crystal & symmetry & case & theory & WGP ER (λ = 450 nm) [dB] & transmission of the wire grid at 450 nm [%] \\
\hline
BaLiSb & P6$_3$/mmc & gap: HSE06, wavelength: 450, period: 123, width: 37, height: 185 & Meep, on r2SCAN with the gap of HSE06 & 31.4 & 64 \\